Calculated properties

1. Y2Ge3 (space group Immm): r2SCAN B0 80 GPa
2. Fe8Sn (space group R-3), (12-32) surface: r2SCAN surface energy per unit area 2.10 J/m^2